Computed values

Crystal & Space group & Theory & Result \\
\hline
PI$_3$ & P6$_3$ & r²SCAN+rVV10 & average electron effective mass 1.30 m_0 \\
Nb$_{12}$Sn$_3$Bi & Pmmm & r2SCAN meta-GGA & Nb 4d electron count per atom (filled states) 4.3; band center ε_4d − E$_F$ of occupied Nb states -1.73 eV; Sn 5s electron count per atom (filled states) 1.2; band center ε_5s − E$_F$ of occupied Sn states -8.27 eV; Sn 5p electron count per atom (filled states) 2.8; band center ε_5p − E$_F$ of occupied Sn states -3.11 eV \\
WPt14Cu & P4/mmm & r2SCAN meta-GGA & ratio of absorption cross-section to particle volume for a small sphere suspended in water at wavelengths of 400 to 700 nm 10 μm²/μm³; ratio of absorption cross-section to particle volume for a small sphere suspended in water at wavelengths of 700 to 1350 nm 2.1 μm²/μm³ \\
CrNi$_2$Pd$_6$ & C2/m & r2SCAN meta-GGA & volume 14 Å3/atom \\
Zr$_4$O$_5$N$_2$ & P1 & r2SCAN meta-GGA & stiffness matrix element C$_{11}$ 356 GPa; stiffness matrix element C$_{12}$ 164 GPa; stiffness matrix element C$_{13}$ 158 GPa; stiffness matrix element C$_{22}$ 375 GPa; stiffness matrix element C$_{23}$ 136 GPa; stiffness matrix element C$_{33}$ 369 GPa \\
Zr$_3$TiF$_{15}$ & C2/c & r²SCAN+U & E$_f$ -4.0 eV per atom \\
Sc$_2$MgPd$_4$Sn & R$\bar{3}$m & r2SCAN meta-GGA & G 42.6 GPa; modulus of elasticity in tension 115 GPa; ν 0.35; density 7.97 g cm⁻³; bulk modulus (K) 124 GPa; A^U 1.1 \\
Mg$_3$Cu$_2$Ga$_4$ & C2/m & r2SCAN meta-GGA & B$_0$ 70 GPa \\
KW$_3$Cl$_9$ & P$\bar{3}$1m & r²SCAN+U & total magnetic moment per atom 0.0 μB per atom \\
Ti$_6$CoSn$_2$ & P$\bar{6}$2m & r2SCAN meta-GGA & V$_{zz}$(Co) 9.02 ×10²¹ V/m²; electric field gradient asymmetry η at the cobalt nucleus 0.04; magnitude of C$_Q$(Co) 91.6 MHz; Co NQR frequency ν$_{NQR}$ (highest line) 19.6 MHz; V$_{zz}$(Sn) 18.5 ×10²¹ V/m²; electric field gradient asymmetry η at the tin nucleus 0.02 \\
Mg$_2$RuGa$_6$ & P$\bar{3}$m1 & r2SCAN meta-GGA & partial DOS of Ru 4d states at E$_F$ per eV and Ru atom 0.62; partial DOS of Ga 4s states at E$_F$ per eV and Ga atom 0.042; partial DOS of Ga 4p states at E$_F$ per eV and Ga atom 0.24 \\
C$_{15}$H$_{12}$F$_2$O$_2$ & P$\bar{1}$ & HSE06 hybrid DFT & theoretical minimum direct band gap 4.06 eV; theoretical fundamental gap including spin–orbit effects 4.06 eV \\
KVO$_2$F$_2$ & P2$_1$/m & r2SCAN meta-GGA & NN V–O separation 1.60 Å; NN V–F separation 1.84 Å; NN K–F separation 2.60 Å \\
K$_3$HSe$_2$O$_8$ & C2/c & r2SCAN meta-GGA & G 13.6 GPa; modulus of elasticity in tension 34.8 GPa; ν 0.28; density 3.11 g cm⁻³; bulk modulus (K) 25.8 GPa; A^U 0.59 \\
MnPt$_{12}$Cu$_3$ & P4/mmm & r2SCAN meta-GGA & worst-axis resistivity scaling figure of merit ρ$_0$ × λ 9.24 ×10⁻¹⁶ Ω m²; degree of spin polarization of the current 9 % \\
RhPdZn$_6$ & P4/mmm & r2SCAN meta-GGA & mean Bader effective charge Q$_B$ of Rh -0.70 e; mean Bader effective charge Q$_B$ of Pd -0.62 e; mean Bader effective charge Q$_B$ of Zn 0.22 e \\
RbBiMgTe$_3$ & P2$_1$/m & r²SCAN+rVV10 & b-axis electron effective mass 0.12 m_0; electron effective mass m$_e$* at 5° from a 0.57 m_0; electron m* at 5° relative to the a–b plane normal 2.6 m_0 \\
SmPS$_4$ & I4$_1$/acd & r2SCAN meta-GGA & average electron effective mass 2.00 m_0 \\
Fe2 Ge2 Tb1 & No. 139 & r2SCAN meta-GGA & G 58.1 GPa; modulus of elasticity in tension 149 GPa; ν 0.28; density 8.26 g cm⁻³; bulk modulus (K) 114 GPa; A^U 0.32 \\
C$_{14}$H$_{18}$N$_4$O$_4$ & P2$_1$/c & r²SCAN+rVV10 & b-axis electron effective mass 5.3 m_0; electron effective mass m$_e$* at 2° from c 9.6 m_0; effective electron mass at 2° to the a* axis 47 m_0 \\
HfCr$_2$Al$_5$ & I4/mmm & r2SCAN meta-GGA & DOS at E$_F$ 0.41 per eV per atom \\
RbInUCl6 & P-31c & r²SCAN+U & m$_h$ (∥ ab) 3.1 m_0; hole effective mass along the c axis 42 m_0 \\
C$_{13}$H$_{10}$NO$_2$P & C2 & r²SCAN+rVV10 & E$_f$ -0.2 eV per atom \\
Hf$_4$CoNiAs$_2$ & Pm & r2SCAN meta-GGA & stiffness matrix element C$_{44}$ 119 GPa; stiffness matrix element C$_{55}$ 82.3 GPa; stiffness matrix element C$_{66}$ 107 GPa; stiffness matrix element C$_{15}$ -17.2 GPa; stiffness matrix element C$_{25}$ 3.2 GPa; stiffness matrix element C$_{35}$ -13.2 GPa \\
Na$_2$TiV$_2$Se$_6$ & P$\bar{1}$ & r2SCAN meta-GGA & mean Bader effective charge Q$_B$ of Na 0.86 e; mean Bader effective charge Q$_B$ of Ti 1.74 e; mean Bader effective charge Q$_B$ of V 1.40 e; mean Bader effective charge Q$_B$ of Se -1.04 e \\
PdBiSb & P2$_1$/m & r²SCAN+rVV10 & mean Bader effective charge Q$_B$ of Pd -0.58 e; mean Bader effective charge Q$_B$ of Bi 0.28 e; mean Bader effective charge Q$_B$ of Sb 0.30 e \\
CsGeAsCl6 & P312 & r²SCAN+rVV10 shifted to the HSE06 gap & RI (long-wavelength limit) 1.95; ion-clamped dielectric constant 3.80; index of refraction n for 589 nm light 2.03; static electronic birefringence 0.026; optical anisotropy Δn (589 nm) 0.035; ν$_d$ 16 \\
CsNaReH$_9$ & Pnma & HSE06 hybrid DFT & theoretical minimum direct band gap 6.25 eV; theoretical fundamental gap including spin–orbit effects 6.08 eV; theoretical minimum direct band gap with spin-orbit coupling 6.08 eV \\
Np(IO$_3$)$_4$ & P4$_2$/n & r²SCAN+rVV10 & V$_{zz}$(I) -54.4 ×10²¹ V/m²; electric field gradient asymmetry η at the iodine nucleus 0.27; magnitude of C$_Q$(I) 905 MHz; I NQR frequency ν$_{NQR}$ (highest line) 267 MHz \\
Ag$_5$CuBr$_8$ & I$\bar{4}$ & r²SCAN+rVV10 & E$_f$ -0.4 eV per atom \\
C12H13FO4 & P21 & r²SCAN+rVV10 & V$_{zz}$(F) 27.1 ×10²¹ V/m²; electric field gradient asymmetry η at the fluorine nucleus 0.20 \\
Sr2AuPaS5 & Cmc21 & r²SCAN+rVV10 & Au 5d electron count per atom (filled states) 9.5; centroid of the occupied Au 5d PDOS (E$_{VBM}$ = 0) -3.84 eV; Pa 6d electron count per atom (filled states) 2.8; Pa 5f electron count per atom (filled states) 1.7; centroid of the occupied Pa 5f PDOS (E$_{VBM}$ = 0) -2.31 eV; S 3p electron count per atom (filled states) 4.8 \\